Simulation summary

Crystal & Case & Functional & Remark & Free-to-bound emission linewidth at 0 K (hole capture in charge state 0) [eV] \\
\hline
AlN & $\mathrm{Sn_{Al}}$, total spin moment of 0 μB in the +1 charge state and 1 μB in the 0 charge state & HISS & one charge is never the lowest (negative U); such values missed their lab check & 0.60 \\